formula & system & theory & remark & TS energy relative to separated reactants [eV] & Ea from the adsorbed state [eV] & reaction energy from the separated reactants to the adsorbed products [eV] & reaction energy between isolated reactants and isolated products [eV] \\
\hline
amorphous SiO₂ with 4.1×10¹⁴ OH/cm² & reaction O-H* + Ru(EtCp)2 → O-Ru(EtCp)* + EtCpH (Ru(EtCp)2 = bis(ethylcyclopentadienyl)ruthenium) at a full inhibitor layer of 1,2,4-triazole (bound by triazole + OH* → C2H2N3* + H2O; 3.4 per nm²), less one molecule per cell,, 1.45 nm² surface unit cell & ωB97M-V//r²SCAN+rVV10 & not checked against measurements; one patch of a glass that a learned potential made; the slab has a lower form & 1.44 & 2.41 & 0.49 & 1.76 \\